Relaxed structures from a DFT study of interstitial Pd at the 90° Shockley partial in Ge (Fd-3m)

They can include metastable forms and reference structures, such as a clean host or a free molecule. Learned potentials proposed many of the starting structures, and made any amorphous part.

The defect in the dipole's cell (Ge576Pd), relaxed in r2SCAN:
577
Lattice="19.6782 -19.7375 0.0104 21.9969 19.7375 -0.0297 0 0 16.0607" pbc="T T T"
Ge 20.502 -16.854 0.014
Ge 22.784 -16.017 0.013
Ge 15.734 -13.561 0.011
Ge 22.694 -13.56 0.009
Ge 18.053 -12.735 0.013
Ge 24.973 -12.694 0.007
Ge 11.008 -10.294 0.016
Ge 18.022 -10.268 0.009
Ge 24.948 -10.252 0.003
Ge 20.345 -9.451 0.007
Ge 20.376 -6.989 0.008
Ge 27.271 -6.997 -0.005
Ge 15.734 -6.159 0.002
Ge 22.702 -6.168 0.003
Ge 29.574 -6.19 0.019
Ge 8.612 -6.142 0.009
Ge 15.837 -3.69 0.003
Ge 22.807 -3.707 0.002
Ge 29.606 -3.742 0.026
Ge 3.827 -2.875 0.02
Ge 18.211 -2.88 0.002
Ge 25.147 -2.904 -0.008
Ge 18.527 -0.428 0.011
Ge 1.126 0.417 0.029
Ge 20.863 0.417 -0.008
Ge 35.518 2.833 0
Ge 7.672 2.917 -0.005
Ge 21.154 2.87 0.003
Ge 28.18 2.863 -0.016
Ge 14.358 3.017 0.016
Ge 30.62 3.563 0.034
Ge 23.5 3.705 0.003
Ge 37.824 3.711 -0.007
Ge 16.661 3.761 0.004
Ge 30.651 6.077 0.017
Ge 16.722 6.197 0.006
Ge 23.611 6.167 0.001
Ge 32.996 6.937 -0.01
Ge 19.026 7.005 -0.001
Ge 25.951 6.982 0.005
Ge 25.981 9.45 -0.001
Ge 12.158 9.454 -0.014
Ge 19.047 9.453 0.001
Ge 14.458 10.249 0.022
Ge 21.35 10.282 -0.007
Ge 28.316 10.262 0.008
Ge 21.314 12.74 -0.01
Ge 28.29 12.74 -0.005
Ge 16.718 13.503 -0.015
Ge 23.618 13.567 -0.012
Ge 23.521 16.027 -0.014
Ge 18.89 16.834 -0.017
Ge 3.492 -0.412 0.081
Ge 7.949 0.449 0.072
Ge 14.432 12.681 0.054
Ge 31.928 -3.031 0.16
Ge 13.926 0.64 0.275
Ge 32.48 -0.707 0.735
Ge 11.605 0.647 1.304
Ge 34.822 -0.618 1.724
Ge 11.043 2.999 1.841
Ge 12.199 -6.082 1.943
Ge 12.235 -3.577 1.875
Ge 24.35 0.41 1.949
Ge 8.716 7.065 1.937
Ge 17.044 -16.851 2.019
Ge 19.338 -16.013 2.023
Ge 19.234 -13.556 2.017
Ge 26.124 -13.528 1.999
Ge 14.505 -12.792 2.018
Ge 21.537 -12.732 2.015
Ge 14.503 -10.296 2.01
Ge 21.503 -10.275 2.012
Ge 28.377 -10.251 1.982
Ge 16.842 -9.462 2.019
Ge 30.69 -9.497 2.002
Ge 9.839 -9.433 2.025
Ge 23.807 -9.441 2.013
Ge 30.683 -7.078 2.009
Ge 16.877 -6.982 2.022
Ge 23.835 -6.99 2.012
Ge 9.845 -6.924 2.012
Ge 19.224 -6.17 2.017
Ge 26.145 -6.175 2.005
Ge 5.033 -3.686 2.033
Ge 19.332 -3.703 2.02
Ge 26.239 -3.722 2.013
Ge 35.216 -3.019 2.006
Ge 21.683 -2.876 2.009
Ge 28.543 -2.901 2.043
Ge 7.355 -2.825 2.043
Ge 14.68 -2.817 1.987
Ge 21.974 -0.42 1.993
Ge 28.785 -0.434 2.01
Ge 17.494 0.421 2.038
Ge 39.365 0.422 1.981
Ge 4.262 2.887 2.014
Ge 17.72 2.877 2.015
Ge 24.658 2.867 2
Ge 34.17 3.534 2.002
Ge 20.041 3.705 2.012
Ge 27.04 3.681 2.019
Ge 6.508 3.768 1.98
Ge 13.272 3.895 1.998
Ge 34.16 6.056 1.993
Ge 20.146 6.162 2.007
Ge 27.123 6.154 2.013
Ge 13.299 6.3 2.01
Ge 29.493 6.926 2.037
Ge 15.61 7.029 2.013
Ge 22.465 6.997 2.006
Ge 29.508 9.43 2.014
Ge 15.613 9.456 2.023
Ge 22.499 9.459 2.004
Ge 17.904 10.278 2.008
Ge 24.819 10.286 2.003
Ge 17.865 12.722 2.006
Ge 24.794 12.751 2
Ge 20.151 13.555 1.999
Ge 27.115 13.583 2.001
Ge 20.05 16.006 1.989
Ge 22.328 16.849 1.991
Ge 22.014 19.311 1.999
Ge 32.977 -6.302 2.109
Ge 15.179 -0.387 2.085
Ge 4.667 0.436 2.087
Ge 31.717 2.745 2.118
Ge 32.958 -3.883 2.174
Ge 7.082 -0.355 2.196
Ge 31.114 0.335 2.473
Ge 11.742 -0.358 3.608
Ge 35.773 0.361 3.833
Ge 11.131 -2.765 3.91
Ge 38.182 -0.437 3.932
Ge 9.886 3.852 3.862
Ge 9.872 6.274 3.921
Ge 20.511 -16.85 4.03
Ge 22.79 -16.01 4.031
Ge 15.728 -13.58 4.02
Ge 22.69 -13.56 4.023
Ge 18.049 -12.749 4.023
Ge 24.977 -12.73 4.017
Ge 11.007 -10.301 4.027
Ge 18.023 -10.282 4.021
Ge 24.939 -10.286 4.015
Ge 20.344 -9.461 4.02
Ge 27.232 -9.47 3.998
Ge 13.335 -9.427 4.009
Ge 20.378 -6.999 4.019
Ge 27.235 -7.043 4.011
Ge 13.352 -6.922 3.986
Ge 29.543 -6.309 4.012
Ge 22.698 -6.168 4.018
Ge 8.683 -6.053 4.031
Ge 15.715 -6.13 4.027
Ge 29.563 -3.903 4.023
Ge 36.334 -3.771 4.04
Ge 22.802 -3.71 4.015
Ge 15.791 -3.649 4.034
Ge 8.67 -3.532 4.023
Ge 3.798 -2.885 4.03
Ge 18.187 -2.865 4.029
Ge 25.123 -2.886 4.012
Ge 3.472 -0.422 4.036
Ge 25.352 -0.428 3.999
Ge 1.145 0.426 4.009
Ge 20.874 0.416 4.035
Ge 27.663 0.39 3.997
Ge 35.49 2.831 3.98
Ge 14.294 2.905 3.981
Ge 21.163 2.872 4.017
Ge 7.62 3.016 4.014
Ge 16.607 3.706 4.018
Ge 23.511 3.702 4.007
Ge 37.811 3.689 3.989
Ge 16.7 6.158 4.018
Ge 23.62 6.17 4.008
Ge 32.998 6.927 4.011
Ge 19.009 6.981 4.013
Ge 25.96 6.999 4.012
Ge 12.16 7.068 4.014
Ge 19.038 9.433 4.01
Ge 12.153 9.486 4.021
Ge 25.998 9.475 4.009
Ge 14.47 10.23 4.042
Ge 21.339 10.271 4.012
Ge 28.34 10.301 4.012
Ge 21.305 12.728 4.007
Ge 28.337 12.796 4.004
Ge 16.719 13.522 4.022
Ge 23.607 13.557 4.005
Ge 23.502 16.013 3.998
Ge 18.901 16.847 3.996
Ge 18.502 -0.412 4.086
Ge 14.037 0.444 4.064
Ge 28.163 2.823 4.05
Ge 30.61 3.577 4.144
Ge 30.644 6.083 4.08
Ge 14.456 12.648 4.078
Ge 31.793 -3.014 4.185
Ge 8.047 0.627 4.3
Ge 31.231 -0.667 4.766
Ge 10.358 0.638 5.342
Ge 28.921 -0.651 5.79
Ge 34.904 -0.453 5.946
Ge 39.349 0.412 5.944
Ge 10.921 2.979 5.87
Ge 17.017 -16.862 6.032
Ge 19.32 -16.028 6.036
Ge 19.223 -13.568 6.034
Ge 26.122 -13.512 6.039
Ge 14.553 -12.74 6.028
Ge 21.528 -12.743 6.033
Ge 14.527 -10.262 6.014
Ge 21.492 -10.287 6.031
Ge 28.385 -10.263 6
Ge 23.795 -9.46 6.023
Ge 30.685 -9.466 6.036
Ge 9.837 -9.44 6.036
Ge 16.861 -9.447 6.026
Ge 16.892 -6.977 6.023
Ge 23.816 -7.013 6.026
Ge 30.68 -7.045 6.043
Ge 9.844 -6.935 6.034
Ge 19.234 -6.168 6.025
Ge 26.121 -6.209 6.018
Ge 12.193 -6.09 6.01
Ge 26.179 -3.773 6.024
Ge 5.013 -3.708 6.027
Ge 19.343 -3.707 6.025
Ge 12.222 -3.587 5.985
Ge 28.481 -3.029 6.009
Ge 21.69 -2.875 6.025
Ge 35.169 -2.924 6.024
Ge 7.316 -2.821 6.02
Ge 21.978 -0.422 6.038
Ge 24.307 0.426 6.018
Ge 4.268 2.899 6.028
Ge 17.706 2.871 6.03
Ge 24.633 2.879 6.025
Ge 13.232 3.738 5.997
Ge 20.036 3.697 6.022
Ge 27.004 3.698 6.029
Ge 34.315 3.667 6.025
Ge 6.519 3.791 6.043
Ge 34.23 6.144 6.014
Ge 13.268 6.182 6.005
Ge 20.143 6.159 6.021
Ge 27.107 6.167 6.026
Ge 8.732 7.043 5.956
Ge 15.577 6.977 6.028
Ge 22.466 6.985 6.018
Ge 29.463 6.971 6.049
Ge 15.6 9.414 6.042
Ge 22.498 9.449 6.017
Ge 29.496 9.458 6.028
Ge 17.897 10.244 6.018
Ge 24.817 10.275 6.018
Ge 17.872 12.688 6.013
Ge 24.786 12.741 6.012
Ge 20.149 13.556 6.012
Ge 27.106 13.565 6.011
Ge 20.059 16.014 6.007
Ge 22.339 16.854 6.006
Ge 22.036 19.32 5.982
Ge 32.982 -6.281 6.084
Ge 32.956 -3.861 6.133
Ge 14.636 -2.815 6.068
Ge 6.8 -0.384 6.13
Ge 4.496 0.432 6.069
Ge 17.325 0.427 6.098
Ge 31.992 2.801 6.132
Ge 14.897 -0.348 6.204
Ge 32.634 0.389 6.423
Ge 10.227 -0.39 7.621
Ge 10.852 -2.802 7.916
Ge 27.926 0.354 7.858
Ge 36.037 0.378 7.929
Ge 9.889 3.838 7.912
Ge 20.502 -16.855 8.046
Ge 22.784 -16.018 8.044
Ge 15.735 -13.564 8.042
Ge 22.694 -13.56 8.04
Ge 18.053 -12.736 8.044
Ge 24.973 -12.695 8.037
Ge 11.008 -10.293 8.046
Ge 18.022 -10.269 8.04
Ge 24.948 -10.253 8.034
Ge 13.346 -9.453 8.024
Ge 20.344 -9.451 8.038
Ge 27.25 -9.437 8.008
Ge 13.379 -6.964 8.001
Ge 20.376 -6.988 8.039
Ge 27.27 -6.997 8.025
Ge 15.734 -6.159 8.033
Ge 22.7 -6.164 8.035
Ge 29.578 -6.198 8.047
Ge 8.612 -6.141 8.039
Ge 36.328 -3.799 8.003
Ge 8.528 -3.666 8.028
Ge 15.836 -3.69 8.034
Ge 22.806 -3.703 8.037
Ge 18.21 -2.88 8.034
Ge 25.137 -2.878 8.027
Ge 18.525 -0.428 8.044
Ge 25.51 -0.431 7.957
Ge 38.34 -0.436 7.986
Ge 20.859 0.418 8.028
Ge 28.206 2.822 7.99
Ge 35.525 2.819 8.032
Ge 7.671 2.916 8.025
Ge 21.153 2.87 8.034
Ge 14.357 3.017 8.047
Ge 23.499 3.704 8.034
Ge 37.826 3.707 8.025
Ge 16.661 3.76 8.035
Ge 30.648 6.098 8.037
Ge 16.722 6.195 8.038
Ge 23.609 6.166 8.031
Ge 9.865 6.259 7.965
Ge 32.998 6.939 8.018
Ge 12.165 7.03 8.007
Ge 19.026 7.005 8.03
Ge 25.949 6.983 8.035
Ge 12.161 9.449 8.012
Ge 19.047 9.454 8.031
Ge 25.98 9.451 8.03
Ge 14.464 10.237 8.047
Ge 21.35 10.283 8.024
Ge 28.314 10.266 8.038
Ge 21.314 12.74 8.021
Ge 28.288 12.743 8.025
Ge 16.723 13.503 8.011
Ge 23.617 13.57 8.021
Ge 23.52 16.029 8.018
Ge 18.897 16.834 8.011
Ge 29.612 -3.752 8.053
Ge 3.826 -2.876 8.051
Ge 3.489 -0.413 8.114
Ge 1.121 0.415 8.065
Ge 7.948 0.449 8.102
Ge 30.619 3.597 8.057
Ge 14.442 12.665 8.075
Ge 31.926 -3.002 8.169
Ge 13.926 0.64 8.306
Ge 32.501 -0.658 8.664
Ge 11.605 0.647 9.335
Ge 34.786 -0.638 9.756
Ge 12.235 -3.576 9.905
Ge 11.043 2.999 9.872
Ge 19.233 -13.557 10.048
Ge 26.123 -13.529 10.029
Ge 14.504 -12.793 10.048
Ge 21.536 -12.732 10.045
Ge 14.502 -10.296 10.04
Ge 21.504 -10.274 10.042
Ge 28.377 -10.254 10.011
Ge 16.841 -9.463 10.05
Ge 30.692 -9.507 10.028
Ge 23.807 -9.44 10.043
Ge 30.688 -7.091 10.032
Ge 23.837 -6.987 10.041
Ge 9.844 -6.924 10.042
Ge 19.223 -6.17 10.049
Ge 26.148 -6.169 10.033
Ge 12.199 -6.081 9.973
Ge 26.244 -3.714 10.034
Ge 35.229 -3.026 10.031
Ge 21.681 -2.875 10.042
Ge 14.68 -2.817 10.018
Ge 21.977 -0.42 10.027
Ge 28.793 -0.439 9.979
Ge 24.352 0.407 9.978
Ge 39.354 0.418 10.024
Ge 4.262 2.886 10.045
Ge 17.72 2.878 10.048
Ge 24.66 2.862 10.027
Ge 34.172 3.533 10.026
Ge 20.041 3.705 10.043
Ge 27.051 3.654 10.024
Ge 6.507 3.767 10.01
Ge 13.272 3.896 10.028
Ge 27.127 6.136 10.028
Ge 34.159 6.056 10.021
Ge 20.146 6.163 10.038
Ge 13.299 6.3 10.041
Ge 15.61 7.029 10.045
Ge 22.465 6.996 10.037
Ge 8.716 7.063 9.967
Ge 29.507 9.432 10.042
Ge 22.499 9.459 10.035
Ge 17.903 10.279 10.039
Ge 24.819 10.286 10.033
Ge 17.864 12.723 10.036
Ge 24.793 12.752 10.031
Ge 20.15 13.556 10.03
Ge 27.114 13.582 10.033
Ge 20.048 16.007 10.022
Ge 22.326 16.849 10.024
Ge 22.007 19.31 10.036
Ge 17.043 -16.854 10.053
Ge 19.337 -16.015 10.054
Ge 9.839 -9.433 10.055
Ge 16.877 -6.983 10.053
Ge 32.981 -6.313 10.115
Ge 5.032 -3.687 10.065
Ge 19.331 -3.703 10.053
Ge 28.557 -2.908 10.07
Ge 7.354 -2.826 10.074
Ge 15.179 -0.386 10.117
Ge 4.666 0.435 10.119
Ge 17.493 0.422 10.072
Ge 31.71 2.774 10.122
Ge 29.49 6.929 10.063
Ge 15.613 9.455 10.055
Ge 32.978 -3.898 10.157
Ge 7.081 -0.355 10.227
Ge 31.099 0.365 10.327
Ge 11.742 -0.358 11.639
Ge 11.131 -2.765 11.941
Ge 35.726 0.343 11.874
Ge 9.886 3.852 11.892
Ge 24.977 -12.73 12.047
Ge 24.939 -10.287 12.045
Ge 20.344 -9.461 12.05
Ge 27.232 -9.471 12.026
Ge 13.335 -9.427 12.039
Ge 20.38 -6.998 12.049
Ge 27.238 -7.045 12.036
Ge 13.352 -6.922 12.016
Ge 29.549 -6.323 12.033
Ge 22.701 -6.166 12.047
Ge 29.586 -3.921 12.041
Ge 22.809 -3.708 12.044
Ge 25.134 -2.884 12.038
Ge 25.379 -0.426 12.022
Ge 38.153 -0.44 11.974
Ge 1.144 0.425 12.042
Ge 27.695 0.401 11.985
Ge 35.479 2.82 12.01
Ge 14.294 2.906 12.013
Ge 21.166 2.872 12.046
Ge 7.62 3.015 12.045
Ge 16.607 3.708 12.05
Ge 23.515 3.7 12.035
Ge 37.803 3.683 12.018
Ge 23.622 6.169 12.038
Ge 9.872 6.275 11.951
Ge 32.998 6.928 12.039
Ge 19.008 6.983 12.044
Ge 25.965 6.99 12.032
Ge 12.16 7.069 12.045
Ge 19.036 9.434 12.042
Ge 26 9.468 12.034
Ge 21.338 10.271 12.043
Ge 28.341 10.297 12.044
Ge 21.304 12.729 12.039
Ge 28.338 12.794 12.036
Ge 23.606 13.556 12.036
Ge 23.5 16.013 12.03
Ge 18.896 16.848 12.029
Ge 20.511 -16.85 12.061
Ge 22.79 -16.01 12.062
Ge 15.724 -13.585 12.051
Ge 22.69 -13.56 12.053
Ge 18.045 -12.751 12.053
Ge 11.007 -10.3 12.057
Ge 18.022 -10.284 12.051
Ge 8.683 -6.054 12.061
Ge 15.715 -6.13 12.057
Ge 36.331 -3.775 12.072
Ge 15.791 -3.649 12.066
Ge 8.67 -3.533 12.054
Ge 3.797 -2.886 12.062
Ge 18.186 -2.865 12.061
Ge 3.472 -0.423 12.068
Ge 18.504 -0.412 12.119
Ge 14.036 0.445 12.095
Ge 20.877 0.416 12.066
Ge 28.165 2.832 12.072
Ge 30.644 6.088 12.103
Ge 16.699 6.161 12.051
Ge 12.153 9.487 12.052
Ge 14.467 10.236 12.07
Ge 14.45 12.656 12.102
Ge 16.716 13.52 12.054
Ge 31.832 -3.057 12.161
Ge 30.604 3.586 12.159
Ge 8.048 0.627 12.331
Ge 31.299 -0.696 12.546
Ge 10.358 0.639 13.372
Ge 29.053 -0.67 13.689
Ge 10.921 2.98 13.901
Ge 14.527 -10.261 14.044
Ge 28.385 -10.261 14.03
Ge 26.132 -6.205 14.045
Ge 12.193 -6.09 14.04
Ge 26.208 -3.767 14.041
Ge 12.222 -3.587 14.016
Ge 28.515 -3.019 14.02
Ge 7.316 -2.822 14.05
Ge 34.845 -0.46 14.009
Ge 24.327 0.426 14.038
Ge 39.343 0.41 13.971
Ge 13.232 3.74 14.029
Ge 34.305 3.671 14.05
Ge 34.228 6.146 14.045
Ge 13.267 6.185 14.037
Ge 8.732 7.044 13.986
Ge 22.468 6.985 14.047
Ge 22.499 9.448 14.047
Ge 24.82 10.27 14.045
Ge 17.868 12.688 14.046
Ge 24.788 12.736 14.04
Ge 20.146 13.556 14.044
Ge 27.107 13.563 14.041
Ge 20.054 16.014 14.039
Ge 22.336 16.853 14.038
Ge 22.032 19.319 14.012
Ge 17.013 -16.863 14.061
Ge 19.317 -16.028 14.066
Ge 19.222 -13.567 14.064
Ge 26.122 -13.512 14.069
Ge 14.551 -12.739 14.058
Ge 21.528 -12.742 14.062
Ge 21.494 -10.285 14.06
Ge 23.799 -9.458 14.052
Ge 30.684 -9.464 14.068
Ge 9.838 -9.442 14.067
Ge 16.861 -9.446 14.056
Ge 16.893 -6.977 14.053
Ge 23.824 -7.009 14.054
Ge 30.676 -7.043 14.075
Ge 9.844 -6.936 14.064
Ge 32.977 -6.276 14.114
Ge 19.236 -6.168 14.055
Ge 5.014 -3.709 14.058
Ge 19.346 -3.707 14.054
Ge 21.695 -2.875 14.052
Ge 35.167 -2.925 14.06
Ge 14.635 -2.815 14.099
Ge 21.991 -0.422 14.066
Ge 4.499 0.433 14.098
Ge 17.324 0.427 14.128
Ge 31.978 2.804 14.134
Ge 4.269 2.9 14.058
Ge 17.707 2.871 14.06
Ge 24.637 2.881 14.055
Ge 20.038 3.697 14.051
Ge 27.004 3.706 14.054
Ge 6.519 3.792 14.073
Ge 20.144 6.159 14.051
Ge 27.109 6.172 14.052
Ge 15.574 6.985 14.059
Ge 29.47 6.961 14.085
Ge 15.594 9.424 14.075
Ge 29.499 9.451 14.06
Ge 17.895 10.246 14.051
Ge 32.954 -3.855 14.16
Ge 6.802 -0.384 14.159
Ge 14.897 -0.348 14.234
Ge 32.511 0.374 14.368
Ge 10.228 -0.39 15.651
Pd 30.301 0.044 15.698
Ge 10.852 -2.802 15.947
Ge 36.032 0.398 15.943
Ge 9.889 3.84 15.942
Ge 27.249 -9.437 16.039
Ge 13.379 -6.965 16.031
Ge 36.32 -3.8 16.041
Ge 25.495 -0.46 15.988
Ge 38.333 -0.436 16.013
Ge 27.875 0.415 15.953
Ge 9.865 6.261 15.996
Ge 12.164 7.034 16.039
Ge 13.345 -9.453 16.054
Ge 8.528 -3.666 16.058
